Computed values

rVV10 predicts that HfZrPtS6 in P3m1 (+1.5% biaxial strain in the (0001) plane) has a volume of 22.1 Å³/atom.
PET-OMAD-S (machine-learned potential) predicts that Cu2ZnBr4 in P-42m has a shear modulus (Hill average) of 11.78 GPa, a Young's modulus (Hill average) of 30.95 GPa, an elastic constant C11 of 36.71 GPa, an elastic constant C12 of 21.39 GPa, an elastic constant C13 of 24.05 GPa and an elastic constant C33 of 36.77 GPa.
PBEsol gives Fe3PdB2 in Fmm2 a magnetic moment of 1.04 μB/atom.
PBEsol gives Ti2RhPtSi2 in P-6m2 a volume of 14.0 Å³/atom.